DFT results

the gas-phase dissociative ionization e⁻ + Al(NEt2) → Al + NEt2⁺ (rearranged) + 2 e⁻ was studied in ωB97M-V//ωB97X-D3(BJ) (remark: not checked against measurements), where its thermodynamic threshold (T = 0 K) equals 8.83 eV.
dissociative electron ionisation of an isolated SiO(OH)₂ molecule into Si(OH)₂⁺, atomic oxygen and 2 outgoing electrons was studied in ωB97M-V//ωB97X-D3(BJ) (remark: not checked against measurements), where its thermodynamic threshold (T = 0 K) equals 14.74 eV.
the gas-phase dissociative ionization e⁻ + SiPhCl2 → SiCl2 + Ph⁺ + 2 e⁻ was studied in B2GP-PLYP-D3(BJ)//ωB97X-D3(BJ) (remark: not checked against measurements), where its thermodynamic threshold (T = 0 K) equals 10.74 eV.
Within PBE0-D3(BJ)//ωB97X-D3(BJ), the gas-phase dissociative ionization e⁻ + Hhfac → CF3C(OH)CC(O)CF3⁺ (rearranged) + H + 2 e⁻ (parent molecule: hexafluoroacetylacetone (enol)) is found to have a thermodynamic threshold (T = 0 K) of 14.37 eV.